formula & space group & case & functional & remark & threshold defect concentration (lowering the lattice thermal conductivity at 300 K by 10%) [cm⁻³] \\
\hline
ZnInGaO4 & R3m & S on O's site, ordered model, (1 Ga + 3 Zn)-coordinated O site, neutral, averaged over directions & PBEsol (partly with r²SCAN force constants) + T-matrix and Boltzmann transport & the same calculation in r2SCAN missed its lab check; the real, disordered material conducts heat much less well & 7.2e+19 \\